First-principles data

[r²SCAN-D4//ωB97X-D3(BJ)] gas-phase dissociative electron attachment e⁻ + InMe2(nPr) → InMe(nPr)⁻ + CH3 (remark: not checked against measurements): thermochemical threshold energy at 0 K = 1.24 eV
[LC-ωPBE-D3(BJ)/SMD//B3LYP-D4] OH⁻-mediated Si–N bond breaking in the Si(NH2)2F-NH2 cluster model of silicon nitride in water, associative pathway, 3 additional explicit waters, etchant concentration 1 mol/L (remark: this method missed its lab check; the change with temperature is unreliable; ωB97M-V's Si-N barriers are far below those from measured etch rates): log10 of the Eyring rate per bond in s⁻¹ (80 °C, 1 mol/L of etchant) = 0.6
[ωB97M-V//ωB97X-D3(BJ)] the gas-phase dissociation Ag(O2CH) → Ag + O2CH (remark: not checked against measurements): bond dissociation energy at 0 K = 3.29 eV
[DFT-r2SCAN] a-InGaZnO (In:Ga:Zn = 1:3:6), Ga atom (neighbours O at 1.84, 1.90 and 1.91 Å; H at 1.56 Å; nearest metal Zn at 2.91 Å; 1.56 Å from the defect) at an O vacancy holding one H (charge +1; as H on metal; the missing O was bonded to 1 In, 1 Ga and 1 Zn; nearest metals Ga at 2.0 Å, Zn at 2.3 Å, In at 2.7 Å, Zn at 3.3 Å and Zn at 3.5 Å) (remark: such values missed their lab check; a learned potential made the glass; includes a lasting rearrangement of the glass): quadrupole coupling C_Q of ⁷¹Ga = -28.3 MHz, field-gradient asymmetry η = 0.77
[r²SCAN on HSE06 geometries] w-AlN, arsenic-for-nitrogen substitution, charge +2, spin 1, about Cs symmetry, nucleus: N with 4 Al at 1.84 to 1.90 Å, 3.28 Å from the atom with the most spin, mean of 2 alike: quadrupole coupling eQVzz/h of ¹⁴N = -0.23 MHz, net spin on the atom (in its Voronoi cell) = 0.056 electrons
[rev-vdW-DF2] the reaction cyclo[CCCH2CH2CHCHCH2CH2]* + O* → cyclo[CCCH2CH2CHCHCH2CH]* + OH* on Ru(0001) (remark: not checked against measurements): reaction energy (each species adsorbed separately) = 0.39 eV
[r²SCAN with semicore states] amorphous In-Ga-Zn oxide (In:Ga:Zn = 2:2:1), In atom (bonded to 6 O at 2.11 to 2.24 Å), defect-free, quenched sample 2 (remark: such values missed their lab check, which had only other elements; a learned potential made the glass): quadrupole coupling C_Q of ¹¹⁵In = 154 MHz
[PBEsol + Boltzmann transport with electron-phonon scattering] Os (space group P63/mmc): phonon-limited resistivity at 295 K (along a) = 7.81 μΩ cm, phonon-limited resistivity at 295 K (along c) = 5.31 μΩ cm, phonon-limited resistivity at 295 K (from the conductivity's mean over directions) = 6.75 μΩ cm, electron mean free path at 295 K, as ρλ over the phonon-limited resistivity = 8.18 nm
[HSE06 on r²SCAN geometries] a-InGaZnO (In:Ga:Zn = 3:1:1), Zn atom (bonded to 4 O; 2.45 Å from the defect) at interstitial H (charge +1; as a hydroxyl; nearest metals Zn at 2.4 Å, In at 2.6 Å, Ga at 2.7 Å, In at 3.1 Å and In at 3.1 Å) (remark: such values missed their lab check; a learned potential made the glass): quadrupole coupling C_Q of ⁶⁷Zn = -28.5 MHz
[r²SCAN with semicore states] amorphous InGaZnO4 (cooled at 3 K/ps), O atom (bonded to 1 In, 1 Ga and 2 Zn at 1.83 to 2.31 Å), defect-free, quenched sample 7 (remark: such values missed their lab check; a learned potential made the glass): quadrupole coupling C_Q of ¹⁷O = 3.01 MHz
[ωB97M-V/SMD//B3LYP-D4 with 12 explicit outer waters] [Mo(OH)2(H2O)4]⁺ in aqueous solution, octahedral, S = 3/2: mean total intrinsic atomic orbital charge on the outer waters = 0.23 e
[rev-vdW-DF2] Al(CH3)Cl2(ads) → AlCl2(ads) + CH3(ads) on RuAl(100) with Al termination: Al-C distance in the transition state (breaking bond) = 2.53 Å, magnitude of the transition state's imaginary frequency (rigid slab) = 55 cm-1, net Bader charge on the adsorbate in the transition state = -1.53 e, zero-point correction to the forward barrier = -0.04 eV
[HSE06 on r²SCAN geometries] amorphous Ga2O3, Ga atom (bonded to 4 O; 3.00 Å from the defect) at an O vacancy (charge +2; the missing O was bonded to 3 Ga; nearest metals Ga at 1.9 Å, Ga at 2.1 Å, Ga at 2.3 Å, Ga at 3.0 Å and Ga at 3.1 Å) (remark: such values missed their lab check; a learned potential made the glass; includes a lasting rearrangement of the glass): quadrupole coupling C_Q of ⁷¹Ga = -21.0 MHz
[rev-vdW-DF2] single Ru adatom on hydroxylated α-Al2O3(0001), with 15.3 bridging OH per nm², no chemical reaction with the support (remark: the same calculation in r2SCAN+rVV10 missed its lab check; rests on an intact structure that is metastable against reacting with the surface): binding energy against the free atom (positive if bound) = 0.83 eV
[harmonic transition-state theory on RPBE//rev-vdW-DF2] MoO2Cl2* dissociation to MoO2Cl* + Cl* on H/Mo(110) with 10.7 H atoms/nm², slab cell with a surface area of 1.12 nm² (remark: the layer rearranges into a higher form than its reference, and a lower one may exist; it may split as it lands; may be too fast, as any rise to the separated fragments isn't counted): log10 of the forward rate constant in s⁻¹ (200 °C) = 10.6, log10 of the forward rate constant in s⁻¹ (300 °C) = 11.0, log10 of the forward rate constant in s⁻¹ (400 °C) = 11.3
[B2GP-PLYP-D3(BJ)//ωB97X-D3(BJ)] gas-phase dissociative ionization e⁻ + HfCp2Br → HfCpBr + Cp⁺ + 2 e⁻ (remark: not checked against measurements; a ground state's spin is unsure): thermochemical threshold energy at 0 K = 12.98 eV
[a collision-limit estimate on r²SCAN-D4//PBE0-D3(BJ)] gas-phase reaction Ta(NEt2)5 → Ta(NEt2)4 + NEt2 (remark: not checked against measurements): log10 of an upper bound on the high-pressure rate constant in s⁻¹ (200 °C) = -4.4, log10 of an upper bound on the high-pressure rate constant in s⁻¹ (300 °C) = 0.1, log10 of an upper bound on the high-pressure rate constant in s⁻¹ (400 °C) = 3.3
[rev-vdW-DF2] H atom transfer from adsorbed CHC to the Si-terminated TaSi2(10-12) surface, leaving C2* (remark: this method missed its lab check): activation barrier from the adsorbed reactant = 1.71 eV
[scalar-relativistic LDA] isolated Mn⁰–Rb⁰ atom pair, lowest electronic state found, classical scattering, repulsive part of the potential, vs. center-of-mass energy (remark: not checked against measurements): momentum-transfer cross section (at 100 eV) = 3.85 Å², momentum-transfer cross section (at 300 eV) = 2.39 Å², momentum-transfer cross section (at 1000 eV) = 1.30 Å², momentum-transfer cross section (at 3000 eV) = 0.649 Å²
[DFT-r2SCAN] (101) twin boundary of MnP-structure NiSi doped with C on an interstitial site, 1 solute atom per 1.01 nm² (remark: not checked against measurements; the fracture surfaces are metastable): Rice-Wang change in the work of separation per solute atom (negative if embrittling) (solute at its most stable site on either fracture surface) = -0.94 eV, change in the work of separation per area (solute at its most stable site on either fracture surface) = -0.15 J/m², free-surface segregation energy from an interstitial site in bulk NiSi (negative if bound) (solute at its most stable site on either fracture surface) = -2.29 eV
[DFT-r2SCAN] tetragonal GeO2, interstitial carbon (C_i) diffusion, path: the lowest for long-range travel along one line, charge +4 (remark: not checked against measurements): migration barrier at a hydrostatic volume change of -1.5% = 1.294 eV, migration barrier at a hydrostatic volume change of +1.5% = 1.276 eV, migration barrier at -2% biaxial strain in the (001) plane = 0.972 eV, migration barrier at +2% biaxial strain in the (001) plane = 1.585 eV, migration barrier at -1% strain under uniaxial stress along [100] in the most favourable orientation = 1.291 eV, migration barrier at +1% strain under uniaxial stress along [100] in the most favourable orientation = 1.369 eV
[DFT (LDA)] polar orthorhombic (Pca21) ZrO2 with Pb on 9.38% of the cation sites and compensating vacancies on 4.69% of the O sites, stress-free, one quasi-random Zr29Pb3O61 cell, lowest unconstrained path found for polarization reversal in 32 formula units (remark: not checked against measurements): switching barrier = 38.4 meV per formula unit
[r²SCAN+rVV10] tin cluster (n = 3) on a monolayer MoS2 support, lowest total energy among the structures sampled, no cluster-surface reaction (remark: this method missed its lab check): binding energy per atom against isolated adatoms (positive if bound) = 1.12 eV, energy to detach one atom as an isolated adatom = 1.82 eV, binding energy per atom against free atoms (positive if bound) = 2.31 eV
[HSE06-D3(BJ)//r²SCAN+rVV10 with a ωB97M-V cluster correction] otherwise H-terminated Ge(001)-(2×1), reaction Ge2H6(g) → GeH3* + GeH3* (dissociative adsorption; GeH3 goes to the Sn atom and GeH3 to the Ge atom) at the two atoms of one dimer (bare Ge and bare Sn), in-plane supercell area 2.56 nm² (remark: not checked against measurements; other bonds change too; the product isn't quite the equation's): reaction energy (from the separated reactants to the product) = -0.59 eV